First-principles data

* AgBGeO<sub>4</sub> (No. 82), (100) facet, 9.7-Å-thick slab: hybrid DFT (HSE06) ionization energy 6.18 eV
* CsZnBr<sub>3</sub> (No. 12), (001) facet, 11.6-Å-thick slab: DFT (LDA) ionization energy 6.01 eV
* Mg<sub>2</sub>Cd<sub>2</sub>HgS<sub>5</sub> (No. 8), (010) facet, 8.2-Å-thick slab: hybrid DFT (HSE06) ionization energy 6.76 eV
* SrAuP (P213), (001) surface, 13.1 Å film: hybrid DFT (HSE06) ionization energy 3.99 eV